Simulation summary

CoTiF6 (Fm-3m) (-4.5% (001) biaxial strain, out-of-plane dimension fixed) was studied in AM05 (remark: not the ground state), where its electronic DOS in a window of about ±0.2 eV centered on the Fermi energy equals 0.731 states/eV per atom, its near-EF spin polarization equals -100 % and its max. atomic spin moment ms equals 2.694 μB. BeSnCTe (I212121) (under an applied pressure of 4.5 GPa) was studied in LDA (remark: doubtful), where its electronic DOS in a window of about ±0.2 eV centered on the Fermi energy equals 0.145 states/eV per atom. RuNiAl2 (P4/mmm) (uniaxially strained by -0.5% along [100]) was studied in WC, where its electronic DOS in a window of about ±0.2 eV centered on the Fermi energy equals 0.358 states/eV per atom, its average electron speed at the Fermi level equals 5.245 10⁵ m/s, its strain-induced change in total energy equals 0.133 meV per atom and its applied uniaxial stress (σ > 0 for tension) equals -1.181 GPa. Within PBEsol, K4CuP2 (R-3m) is found to have an electronic DOS in a window of about ±0.2 eV centered on the Fermi energy of 0.553 states/eV per atom, a near-EF spin polarization of -47.13 % and a max. atomic spin moment ms of 0.154 μB. Hf2S2SeTe (P3m1) (on the lattice of Mo2S2SeTe) was studied in PBE, where its electronic DOS in a window of about ±0.2 eV centered on the Fermi energy equals 0.700 states/eV per atom. Within r²SCAN+rVV10, B2 ruthenium monoaluminide (Pm-3m) (uniaxially strained by -1.6% along [001]) is found to have an electronic DOS in a window of about ±0.2 eV centered on the Fermi energy of 0.742 states/eV per atom, an average electron speed at the Fermi level of 5.884 10⁵ m/s, a strain-induced change in total energy of 2.847 meV per atom and an applied uniaxial stress (σ > 0 for tension) of -4.257 GPa. ScGaP (P-62m) was studied in PBE, where its electronic DOS in a window of about ±0.2 eV centered on the Fermi energy equals 0.382 states/eV per atom. Within LDA, TiCo (Pm-3m) (under biaxial strain of -0.75% in the (001) plane) is found to have an electronic DOS in a window of about ±0.2 eV centered on the Fermi energy of 1.370 states/eV per atom, an average electron speed at the Fermi level of 3.137 10⁵ m/s and a max. atomic spin moment ms of 0.000 μB. Within PBE, C54 titanium digermanide (Fddd) is found to have an electronic DOS in a window of about ±0.2 eV centered on the Fermi energy of 0.355 states/eV per atom. Within PBEsol, RbCeOSe (Pmm2) (+3.6% (001) biaxial strain, out-of-plane dimension fixed) is found to have an electronic DOS in a window of about ±0.2 eV centered on the Fermi energy of 1.603 states/eV per atom, an average electron speed at the Fermi level of 0.427 10⁵ m/s, a near-EF spin polarization of 96.77 %, a max. atomic spin moment ms of 0.757 μB, a strain-induced change in total energy of 19.07 meV per atom and an average in-plane normal stress (+ tensile, − compressive) of 2.539 GPa. Cd3Bi2 (Pn-3m) was studied in optB88-vdW (remark: doubtful), where its electronic DOS in a window of about ±0.2 eV centered on the Fermi energy equals 0.366 states/eV per atom. Within PBE, MoWN2 (Imm2) is found to have an electronic DOS in a window of about ±0.2 eV centered on the Fermi energy of 0.532 states/eV per atom and an average electron speed at the Fermi level of 5.787 10⁵ m/s. NbRu2Ti (Fm-3m) was studied in LDA (remark: doubtful), where its electronic DOS in a window of about ±0.2 eV centered on the Fermi energy equals 0.894 states/eV per atom. Ti4Ru5Ni (P4/mmm) (under biaxial strain of -1% in the (110) plane) was studied in PBEsol, where its electronic DOS in a window of about ±0.2 eV centered on the Fermi energy equals 0.784 states/eV per atom, its near-EF spin polarization equals -11.03 %, its max. atomic spin moment ms equals 0.563 μB, its strain-induced change in total energy equals 3.766 meV per atom and its average in-plane normal stress (+ tensile, − compressive) equals -4.449 GPa. Within r²SCAN, beta′-AgZn (Pm-3m) is found to have an electronic DOS in a window of about ±0.2 eV centered on the Fermi energy of 0.234 states/eV per atom and an average electron speed at the Fermi level of 14.67 10⁵ m/s. Within rSCAN, titanium monosilicide (TiSi) (Cmmm) (uniaxially strained by +0.5% along [001]) is found to have an electronic DOS in a window of about ±0.2 eV centered on the Fermi energy of 0.539 states/eV per atom. Within PBEsol, W2Cu (Fm-3m) (in the unit cell of W2Ni) is found to have an electronic DOS in a window of about ±0.2 eV centered on the Fermi energy of 0.836 states/eV per atom and an average electron speed at the Fermi level of 4.686 10⁵ m/s. CoAl3 (P4/mmm) was studied in PBEsol, where its electronic DOS in a window of about ±0.2 eV centered on the Fermi energy equals 0.377 states/eV per atom and its average electron speed at the Fermi level equals 4.933 10⁵ m/s. Within PBEsol, AuSbH4 (Cmmm) (at 4.5 GPa) is found to have an electronic DOS in a window of about ±0.2 eV centered on the Fermi energy of 0.179 states/eV per atom. Within PBE, SrFePt (Imma) (uniaxially strained by +1.2% along [100]) is found to have an electronic DOS in a window of about ±0.2 eV centered on the Fermi energy of 0.724 states/eV per atom, a near-EF spin polarization of -58.48 % and a max. atomic spin moment ms of 2.828 μB. YRh2Si2 (I4/mmm) was studied in revPBE, where its electronic DOS in a window of about ±0.2 eV centered on the Fermi energy equals 0.424 states/eV per atom. Within optB88-vdW, Li (Fm-3m) is found to have an electronic DOS in a window of about ±0.2 eV centered on the Fermi energy of 0.492 states/eV per atom, an average electron speed at the Fermi level of 7.952 10⁵ m/s, a GH of 5.51 GPa, a Young's modulus (Voigt–Reuss–Hill average) of 14.59 GPa, a C11 of 15.34 GPa and a C12 of 13.08 GPa. In the lab, Li (Im-3m) shows a shear modulus of 4.22 GPa and a Young's modulus of 11.8 GPa. Sr2N (R-3m) was studied in PBEsol, where its electronic DOS in a window of about ±0.2 eV centered on the Fermi energy equals 0.322 states/eV per atom, its average electron speed at the Fermi level equals 4.642 10⁵ m/s, its ħω_p (directional average) equals 2.545 eV, its ab-plane unscreened plasma frequency equals 3.014 eV, its ωp ∥ c equals 1.122 eV and its direction-averaged ρλ equals 35.53 10⁻¹⁶ Ω m². Within PBEsol, InGa4As2Sb3 (R3m) (remark: doubtful) is found to have an electronic DOS in a window of about ±0.2 eV centered on the Fermi energy of 0.026 states/eV per atom. Li2AgSn2 (I41/amd) was studied in revTPSS, where its electronic DOS in a window of about ±0.2 eV centered on the Fermi energy equals 0.239 states/eV per atom. TiSeTe (P-6m2) (in the unit cell of MoSeTe) was studied in LDA, where its electronic DOS in a window of about ±0.2 eV centered on the Fermi energy equals 0.727 states/eV per atom. B2 PtMn (Pm-3m) (under an applied pressure of 10 GPa) was studied in PBEsol, where its electronic DOS in a window of about ±0.2 eV centered on the Fermi energy equals 0.769 states/eV per atom, its near-EF spin polarization equals -41.65 % and its max. atomic spin moment ms equals 3.615 μB. Experimentally, PtMn (tetragonal, P4/mmm) at ambient pressure has an ordered moment of 4.3 μB (for Mn, 290 K). Within PBE, Ta3TiVC5 (I4mm) (+2.25% uniaxial strain along [001], other dimensions held) is found to have an electronic DOS in a window of about ±0.2 eV centered on the Fermi energy of 0.426 states/eV per atom, a strain-induced change in total energy of 10.04 meV per atom and an applied uniaxial stress (σ > 0 for tension) of 12.86 GPa. Ga2InAsSb2 (P3m1) was studied in PBEsol+D3(BJ), where its electronic DOS in a window of about ±0.2 eV centered on the Fermi energy equals 0.079 states/eV per atom. NbWS4 (Cm) (+2% (100) biaxial strain, out-of-plane dimension fixed) was studied in r²SCAN+D3(BJ), where its electronic DOS in a window of about ±0.2 eV centered on the Fermi energy equals 0.372 states/eV per atom, its strain-induced change in total energy equals 12.49 meV per atom and its average in-plane normal stress (+ tensile, − compressive) equals 5.332 GPa. Within PBEsol, TiZr2NbSi4 (Pmmm) (under biaxial strain of +1.2% in the (001) plane) is found to have an electronic DOS in a window of about ±0.2 eV centered on the Fermi energy of 0.523 states/eV per atom, a strain-induced change in total energy of 2.090 meV per atom and an average in-plane normal stress (+ tensile, − compressive) of 1.825 GPa. IrNiGeSi (Pm) (under biaxial strain of -2.25% in the (001) plane) was studied in PBE, where its electronic DOS in a window of about ±0.2 eV centered on the Fermi energy equals 0.362 states/eV per atom, its strain-induced change in total energy equals 12.59 meV per atom and its average in-plane normal stress (+ tensile, − compressive) equals -6.492 GPa.